First-principles data

hexagonal Al3 Ir1 Ta2 (space group P63/mmc, hexagonal)
functional: MACE-MPA-0 (machine-learned potential)
average volume per atom: 15.6 A^3/atom

trigonal Cl1 Cs1 Ge1 O6 (space group P312, trigonal), +0.8% [11-20] uniaxial strain
functional: r2SCAN+D3(BJ)
conduction-band effective mass: 0.71 m₀

CaLa2TiO6 (space group R-3)
functional: hybrid DFT (HSE06)
onset energy of strong light absorption (abs. coeff. 10/μm): 5.324 eV
reflectance (589 nm): 12.26 %
index of refraction n for 589 nm light: 2.077
k at 589 nm: 0.000
index of refraction n for 193 nm light: 2.486
k at 193 nm: 0.805

monoclinic nickel tungsten oxide (space group P2/c, monoclinic)
functional: hybrid DFT (HSE06)
computed bandgap energy: 3.36 eV
observed: band gap 2.97 eV (wolframite)

trigonal Al3 Ca3 Nb1 O14 Sn2 (space group P321, trigonal)
functional: MACE-MPA-0 (machine-learned potential)
remark: doubtful: the cell is unstable against strain in DFT
bulk modulus B_0: 93 GPa

Al4Te3O3 (space group Cm)
functional: DFT (r2SCAN)
formation enthalpy: -1.67 eV per atom

tetragonal Ga2 S2 Te1 (space group I41md, tetragonal), -0.5% [100] uniaxial strain
functional: DFT (r2SCAN)
average volume per atom: 25.9 A^3/atom

V4AuAlB2 (space group P-6m2), on the lattice of V4AuAlC2
functional: DFT (r2SCAN)
C33: 362.3 GPa
C44: 117.3 GPa
polycrystalline Poisson's ratio ν (Hill average): 0.277
v_L (polycrystal): 6.814 km/s
shear sound speed (polycrystalline): 3.786 km/s
elastic Debye temperature θ_D: 546.6 K

CoPtCu5 (space group R3m)
functional: hybrid DFT (HSE06)
net magnetization: 0.31 μB/atom

orthorhombic Ga1 In1 O4 Sr1 (space group Imma, orthorhombic)
functional: N12
computed minimum vertical band gap: 2.080 eV

orthorhombic Cd2 Ge1 Sn1 Sr3 (space group Imm2, orthorhombic)
functional: DFT (r2SCAN)
formation enthalpy: -0.56 eV per atom

tetragonal Al4 Ni1 (space group I4/m, tetragonal)
functional: DFT (PBEsol)
average volume per atom: 14.3 A^3/atom

orthorhombic Mo2 S8 Sn1 W1 (space group Amm2, orthorhombic)
functional: rVV10
mass density: 5.167 g/cc
average nearest-neighbor distance: 2.466 angstrom
lattice parameter along the a axis: 12.12 angstrom
b-axis lattice constant: 6.771 angstrom
lattice parameter c: 11.76 angstrom
average distance from the W site to its 6 nearest neighbors: 2.460 angstrom

monoclinic Au7 Ga2 In2 (space group C2/m, monoclinic), at a pressure of 15 GPa
functional: DFT (PBEsol)
maximum distance from Au to its first-shell neighbors: 3.122 angstrom
relative volume variation: -13.93 %

trigonal ordered Ga0.75Al0.25Te0.25Se0.75 (space group P3m1, trigonal), at a pressure of 1 GPa
functional: r2SCAN+D3(BJ)
computed minimum vertical band gap: 0.966 eV

trigonal Co1 Nb2 (space group P-3m1, trigonal), (0001) in-plane biaxial strain of -1%
functional: DFT (PBEsol)
net magnetization: 0.33 μB/atom